Calculations on ferroelectric orthorhombic (Pca2_1) Hf0.5Zr0.5O2(111) sandwiched between short-circuited Pt(111) electrodes (6 cation planes thick, ordered alloy, fcc Pt strained to fit the film, abrupt single-domain model, polarization counted from cubic fluorite, with La in place of all the outermost cations and 1/2 O removed for each outermost cation at its top interface, polarized away from the top interface) with r2SCAN+rVV10 (remark: not checked against measurements) yield a normal component of the zero-field polarization for the geometry of the film's central layers, measured from centrosymmetric cubic fluorite of 21.8 μC/cm2, a displacement field D in the middle of the film of 18.6 μC/cm2, an out-of-plane strain at the film center relative to bulk with the same in-plane lattice parameters of 0.0 % and a bulk ⟨Δz⟩ (mean out-of-plane polar cation–anion offset) of 0.17 Å.
With r2SCAN+rVV10, we obtain for a metal-ferroelectric-metal stack of (001)-oriented P4mm PbZr0.5Ti0.5O3 and Cr(001) electrodes at zero bias (16 cation planes thick, ending in (Zr,Ti)O2 below and PbO above, ordered alloy, bcc Cr strained to fit the film, abrupt single-domain model, polarized toward the top interface) (remark: not checked against measurements) an out-of-plane polarization of the mid-film structure, evaluated at zero field of 83.8 μC/cm2, an out-of-plane strain at the film center relative to bulk with the same in-plane lattice parameters of 0.0 % and a bulk ⟨Δz⟩ (mean out-of-plane polar cation–anion offset) of 0.42 Å.
With r2SCAN+rVV10, we obtain for a parallel-plate capacitor of wurtzite-type Al0.67Sc0.33N(0001) with both Mo(110) plates grounded (8 cation planes thick, ordered alloy with zigzag chains of the rarer cation, at -2% biaxial strain, bcc Mo strained to fit the film, abrupt single-domain model) (remark: not checked against measurements; the electrode is strained by up to 6.3%) a zero-field out-of-plane polarisation of the structure at the film centre, referenced to the layered hexagonal structure of 122.1 μC/cm2, a displacement field D in the middle of the film of 124.0 μC/cm2 and an out-of-plane strain at the film center relative to bulk with the same in-plane lattice parameters of 0.3 %.